Calculated properties

In2Al3P5 (C2) was studied in DFT-r2SCAN (remark: without LO-TO splitting), where its highest Γ-point phonon frequency equals 439 1/cm. Within vdW-DF2, a neutral Ta vacancy (next to 8 Ta) in Ti2Ta5 (I4/mmm) (35-atom cell) is found to have a density of states within about 0.4 eV of the Fermi energy of 1.454 states/eV per atom. Within DFT-r2SCAN, Nb substituting for Cu in La2CuO4 (Cmce) (1 in 4) is found to have a density of states within about 0.4 eV of the Fermi energy of 0.013 states/eV per atom. Within DFT-HSE06, a substitutional As impurity at the Sn site (site 2 of 4) in Au5GaSn4 (P1) (1 out of 12) (remark: doubtful: it includes the strain energy of another functional's geometry) is found to have a substitution energy E_sub of 0.6 eV. A sheet of Hf2Zr3S7Se3 (Cm) (2 layers) was studied in rVV10, where its ionization potential equals 6.1 eV. Within optPBE-vdW, the (010) surface of gallium niobate (GaNbO4) (Pnc2) (7.0 Å thick) is found to have an ionization potential of 9.1 eV. Within HSE12s, MgAl11N8As4 (P3m1) (dopant pair: middle) (remark: doubtful: it includes the strain energy of another functional's geometry) is found to have a pair interaction energy (negative = attractive) of 0.884 eV. A neutral Al vacancy in SrAlSi2 (P-3m1) (32-atom cell, from the pure elements) was studied in r2SCAN+SOC, where its E_form equals 2.6 eV.